Calculated properties

Crystal	Symmetry	Case	Theory	Remark	Result
Ag2HgSiS4	I-42m	-	r²SCAN	-	refractive index n_⊥ for polarisation normal to c 2.663; refractive index for light polarized along the c axis 2.545
CaBiO3	R3	electron transport	HSE06 + SOC	-	maximum S²σ/τ at room temperature 9.6 ×10¹⁰ W/(m K² s); maximum S²σ/τ at 600 K 14 ×10¹⁰ W/(m K² s); maximum S²σ/τ at 900 K 12 ×10¹⁰ W/(m K² s)
Sr2NF	R-3m	evaluated at temperature T = 300 K	r²SCAN	-	phonon thermal conductivity in the a direction inside one 100 nm grain 2.8 W/mK; intragrain lattice thermal conductivity along b for a grain size of 100 nm 2.8 W/mK; c-axis lattice thermal conductivity of a single 100 nm grain 1.1 W/mK
delta′-SrSiO3	P2_1/c	electron transport	HSE06 + SOC	-	Seebeck coefficient at 900 K and a carrier concentration of 1e+18 cm⁻³ -530 μV K⁻¹; Seebeck coefficient at 900 K and a carrier concentration of 1e+19 cm⁻³ -333 μV K⁻¹; Seebeck coefficient at 900 K and a carrier concentration of 1e+20 cm⁻³ -152 μV K⁻¹
Y2Cu(SO4)2(TeO3)2	P-1	evaluated at temperature T = 300 K	r²SCAN	-	100 × F_cubic/F_harmonic at classical thermal displacements 14; four-phonon scattering as a percentage of all scattering of heat-carrying phonons 16; percent of lattice heat conduction due to interband phonon tunneling 14
C8H16Ba2O14	P-1	-	r2SCAN+rVV10	-	rms vibrational amplitude of barium along a single axis at T = 0 K 0.041 Å; rms vibrational amplitude of hydrogen along a single axis at T = 0 K 0.138 Å; rms vibrational amplitude of carbon along a single axis at T = 0 K 0.058 Å; rms vibrational amplitude of oxygen along a single axis at T = 0 K 0.075 Å
changchengite (BiIrS)	-	-	r²SCAN	-	rms vibrational amplitude of bismuth along a single axis at T = 298 K 0.061 Å; rms vibrational amplitude of iridium along a single axis at T = 298 K 0.058 Å; rms vibrational amplitude of sulfur along a single axis at T = 298 K 0.066 Å
Cu4FeGe2S7	C2	-	r²SCAN	-	c_v at 298 K 0.463 J/(g K)
hexagonal FeInO3	P6_3/mmc	-	r2SCAN+U	-	u_rms,∥c(Fe, 298 K) 0.064 Å; rms vibrational amplitude of iron in a direction perpendicular to c at 298 K 0.064 Å; u_rms,∥c(In, 298 K) 0.081 Å; rms vibrational amplitude of indium in a direction perpendicular to c at 298 K 0.059 Å; u_rms,∥c(O, 298 K) 0.075 Å; rms vibrational amplitude of oxygen in a direction perpendicular to c at 298 K 0.074 Å
MgCd2Se3	Imm2	-	r²SCAN	-	powder d_eff 14.7 pm/V; maximum SHG coefficient d for parallel pump and harmonic polarizations 20.2 pm/V; Miller coefficient 0.158 pm/V
Ba2HfTe2S2	I4/mmm	-	r2SCAN+rVV10 and r2SCAN	-	frequency ω of the strongest infrared-active mode 320 cm^-1; maximum IR mode intensity 2124 km/mol; IR intensity summed over all modes 4361 km/mol; max. polar LO freq. 377 cm^-1
orthorhombic RuTe2	-	-	r2SCAN + SOC	The undoped crystal's own electrons and holes change the coefficient by 10 μV/K or more up to 10¹⁸ per cm³ at 600 K and up to 10¹⁹ at 900 K, and the second set's often at heavier doping and lower temperature too. Those values hang on the gap, and on giving electrons and holes the same relaxation time. r2SCAN usually makes a gap too narrow. HSE06 gives these bands a gap of 0.97 eV	intrinsic conductivity per unit relaxation time (σ/τ) at room temperature 0.00025 ×10¹⁸ per Ω m s; intrinsic conductivity per unit relaxation time (σ/τ) at T = 600 K 0.066 ×10¹⁸ per Ω m s; intrinsic conductivity per unit relaxation time (σ/τ) at T = 900 K 0.58 ×10¹⁸ per Ω m s